crystal & symmetry & method & remark & highest-frequency Γ mode without LO–TO splitting [cm⁻¹] \\
\hline
SnPb$_4$S$_4$Se & No. 160 & DFT (PBEsol) & without LO-TO splitting & 232 \\